1. Ni5AuSn2 [Amm2]: GGA-PBEsol K_0 180 GPa
2. HfNbC2 [P-6m2]: HSE06 hybrid DFT K_0 226 GPa
3. Nb6CN2 [P-31m]: GGA-PBEsol K_0 270 GPa
4. monoclinic TlCu3SeS [C2/m, monoclinic]: PET-OMat-S (machine-learned potential) K_0 28 GPa
5. rhombohedral NaLaBi2O6 [R3, rhombohedral]: GGA-PBEsol K_0 95 GPa
6. cubic WIrTiAl [F-43m, cubic]: HSE06 hybrid DFT K_0 226 GPa
7. rhombohedral CsInO2 [R3m, rhombohedral]: PET-OMAD-S+D3(BJ) (machine-learned potential) K_0 96 GPa
8. tetragonal RuGe2 [I4/mcm, tetragonal]: HSE06 hybrid DFT K_0 180 GPa
9. SrCaAgAs [F-43m]: GGA-PBEsol K_0 46 GPa
10. triclinic ordered BeZn1.5Cd0.5S2Te [P1, triclinic]: PET-MAD-S 1.6+D3(BJ) (machine-learned potential) K_0 67 GPa
11. ZrPtO4 [I41md]: SevenNet-l3i5 (machine-learned potential) K_0 208 GPa
12. trigonal CsSnSb [P3m1, trigonal]: GGA-PBEsol K_0 23 GPa